Task: estimate the DFT (r2SCAN) result for Ta₂O₅ [#139].
Answer: static k value 20.7
As measured, Ta2O5 (phase not stated) has a static permittivity of 26 (approximate).

Q: What does DFT (r2SCAN) give for Mg2AuAl3 [R-3m]?
A: The formation energy per atom is -0.21 eV atom⁻¹.

Task: estimate the r2SCAN, of the electrons alone, at long wavelengths result for Pb₂SnF₆ [#13].
Answer: refractive index 1.828 and Δn 0.031

Q: What does DFT (r2SCAN) give for AlB₂C [#12] (non-spin-polarized)?
A: The formation energy per atom is 0.34 eV atom⁻¹.

Q: What does r2SCAN's bands fitted to HSE06's (with spin-orbit coupling) give for GeP2 [Pbam] (temperature: 300, bands: hse06, carriers: holes, doping: 19)?
A: The input bandgap (HSE06+SOC) is 1.77 eV.

Q: What does DFT (r2SCAN) give for KBeVO₄ [#82]?
A: The formation energy per atom is -2.67 eV atom⁻¹.

Task: estimate the DFT (r2SCAN) result for Sm3AgSnS7 [P63].
Answer: crystal density 5.55 g/cc and energy above the convex hull of competing phases 5 meV per atom

Q: What does DD-r2SCANH with spin-orbit coupling give for KCu₃Te₂ [#12]?
A: The DD-r²SCANH Eg(min. direct) − Eg(fundamental) is 0.01 eV.

Task: estimate the hybrid DFT (HSE06) result for ordered GeBr₀.₅Cl₃.₅ [#160].
Answer: calculated smallest valence-to-conduction band separation at the same k-point 4.21 eV

Q: What does r2SCAN, of the electrons alone, at long wavelengths give for LuAg₃Sc₂S₆ [#162]?
A: The Δn is 0.039 and the refractive index is 2.942.

Q: What does DFT (r2SCAN) give for Lu₂O₂Te [#139] (remark: without LO-TO splitting)?
A: The highest-frequency Γ mode without LO–TO splitting is 548 1/cm.

Task: estimate the DFT (PBEsol) result for tetragonal LiBO₂.
Answer: crystal density 2.89 g/cc
In experiments on LiBO2 (P21/c), the density is 2.18 g/cm³.

Task: estimate the DFT (r2SCAN) result for Ga(NH₃)H₃ [#11].
Answer: Vzz(Ga) 15.85 10²¹ V/m², field-gradient asymmetry (Vxx − Vyy)/Vzz at the Ga nucleus 0.13, pure quadrupole resonance frequency of ⁶⁹Ga 32.86 MHz and ⁶⁹Ga quadrupole coupling constant 65.55 MHz

Q: What does DFT (r2SCAN) give for MgCdZnP₂ [#10]?
A: The formation energy per atom is -0.37 eV atom⁻¹.

Task: estimate the DFT (r2SCAN) result for chalcopyrite-type CuFeSe₂.
Answer: electron effective mass for density of states calculations 2.14 m₀, minimum directional electron effective mass 1.72 m₀, heaviest principal electron mass 1.97 m₀, energy separation to the next conduction band at the CBM 0.17 eV, density of states effective mass of holes mdh 1.37 m₀ and effective hole mass mh* along the direction of smallest mass 0.67 m₀

Task: estimate the hybrid DFT (HSE06) result for ordered SiNI₀.₅Br₀.₅ [#5].
Answer: calculated smallest valence-to-conduction band separation at the same k-point 4.38 eV

Q: What does hybrid DFT (HSE06) give for Cd₅(BO₃)₃Cl [#8]?
A: The calculated smallest valence-to-conduction band separation at the same k-point is 3.63 eV.

Q: What does hybrid DFT (HSE06) give for LiB₂CN [#57]?
A: The calculated band gap is 2.54 eV.

Task: estimate the r2SCAN+rVV10 result for K₂PtH₄ [#139] (non-spin-polarized).
Answer: calculated band gap 2.98 eV

Task: estimate the DFT (r2SCAN) result for ordered Zr₂.₅Ti₀.₅Te [#5].
Answer: atomic volume 22.3 Å3/atom

Q: What does DFT (PBEsol) give for LiCaAg [#62] (wavelength: 350, thickness: 10)?
A: The a* is -1, the CIELAB b* is 10, the C*ab is 10, the total solar absorptance of a smooth, flat surface is 24 %, the T_vis (daylight, 10 nm thick film) is 53 % and the spectral width of the hyperbolic region is 0.00 eV.

Q: What does DFT (r2SCAN) give for Rb₂LiTeBr [#129]?
A: The crystal density is 3.48 g/cc and the cohesive energy is 2.87 eV atom⁻¹.

Q: What does hybrid DFT (HSE06) give for Li3AuO [Pm-3m]?
A: The calculated band gap is 1.09 eV.

Task: estimate the r2SCAN+rVV10 result for Ba₃Pb₂Cl₁₀ [#62].
Answer: pressure derivative of the average refractive index (dn/dP) 22.70 10⁻³ per GPa, max. stress optical coefficient (SOC) 12.1 per TPa, highest AO figure of merit for longitudinal acoustic waves 26.4 10⁻¹⁵ s³/kg and maximum Brillouin figure of merit n⁷p²/(ρv) 518.4 10⁻⁹ m² s/kg